We ran PET-MAD-S 1.6 (machine-learned potential) on a neutral Ga interstitial in zinc-blende GaSb [F-43m] (32-atom cell, Sb-rich) and found that its defect formation enthalpy ΔH_f is 2.24 eV. When a neutral oxygen-site vacancy (site 1 of 4) in orthorhombic LiTiPO5 (relative to the pure elements, supercell of 32 atoms) is calculated with MACE-MPA-0 (machine-learned potential), the defect formation enthalpy ΔH_f is 5.11 eV. When neutral zinc on the magnesium site in ordered Mg0.5Zn0.5F2 [#65] (relative to the pure elements, supercell of 24 atoms) is calculated with PET-OMat-S (machine-learned potential), the defect formation enthalpy ΔH_f is 3.68 eV. We ran PBE+D3(BJ) on a neutral iodine-site vacancy (site 2 of 2) in β-BiI (24-atom host supercell, Bi-rich regime) (remark: doubtful) and found that its defect formation enthalpy ΔH_f is 1.16 eV. When a neutral Si vacancy (site 1 of 3) in Si6GeC5 [P31m] (36-atom cell, from the pure elements) is calculated with WC (remark: doubtful: it includes the strain energy of another functional's geometry), the defect formation enthalpy ΔH_f is 2.85 eV. When a neutral aluminum-site vacancy in ordered Cd0.5Zn0.5Al2O4 [#216] (relative to the pure elements, supercell of 28 atoms) is calculated with r²SCAN, the defect formation enthalpy ΔH_f is 12.07 eV. We ran GGA-PBEsol on a neutral arsenic-site vacancy (site 4 of 4) in ordered GaAs0.8Sb0.2 [#8] (relative to the pure elements, supercell of 30 atoms) and found that its defect formation enthalpy ΔH_f is 2.86 eV. When a neutral tellurium self-interstitial in Zn3SSeTe [#156] (relative to the pure elements, supercell of 36 atoms) is calculated with GGA-PBE, the defect formation enthalpy ΔH_f is 2.42 eV. When neutral tungsten on the tellurium site (site 4 of 4) in ordered W0.75Mo0.25SeTe [#6] (relative to the pure elements, supercell of 24 atoms) is calculated with rVV10, the defect formation enthalpy ΔH_f is 3.86 eV. We ran BLYP on a neutral Ca-on-Pb antisite in CaPbB4C4 [I422] (40-atom cell, from the pure elements) (remark: doubtful: it includes the strain energy of another functional's geometry) and found that its defect formation enthalpy ΔH_f is -4.35 eV. When neutral germanium on the silicon site (site 6 of 6) in ordered Si0.5Ge0.5 [#1] (48-atom host supercell, Ge-rich regime) is calculated with SCAN (remark: doubtful: it includes the strain energy of another functional's geometry), the defect formation enthalpy ΔH_f is 0.04 eV. When a neutral hafnium-site vacancy in HfNbN2 [#164] (relative to the pure elements, supercell of 32 atoms) is calculated with vdW-DF2 (remark: doubtful: it includes the strain energy of another functional's geometry), the defect formation enthalpy ΔH_f is 0.61 eV. When a neutral indium-site vacancy in In2AlP3 [#164] (relative to the pure elements, supercell of 24 atoms) is calculated with PET-OMat-S (machine-learned potential), the defect formation enthalpy ΔH_f is 1.77 eV. When a neutral Ga-on-Te antisite in Ga4TeSe3 [P3m1] (32-atom cell, from the pure elements) is calculated with PET-OMat-S (machine-learned potential) (remark: doubtful: it includes the strain energy of another functional's geometry), the defect formation enthalpy ΔH_f is 1.94 eV. We ran rev-vdW-DF2 on a neutral selenium-site vacancy (next to 3 Mo) in NbMoSe4 [#187] (relative to the pure elements, supercell of 24 atoms) and found that its defect formation enthalpy ΔH_f is 3.29 eV. When neutral tin on the selenium site in stannite Cu2HgSnSe4 (relative to the pure elements, supercell of 32 atoms) is calculated with r²SCAN, the defect formation enthalpy ΔH_f is 1.73 eV.